First-principles data

1. La2RuSi2 [C2/m]: DFT (r2SCAN) Si 3p orbital occupancy per atom 2.7, band center ε_3p − EF of occupied Si states -2.56 eV
2. C11H18INO6 [P21]: r2SCAN+rVV10 N 2p orbital occupancy per atom 3.8, N 2p-band center vs. VBM (occupied states) -5.15 eV, I 5p orbital occupancy per atom 5.0, I 5p-band center vs. VBM (occupied states) -0.95 eV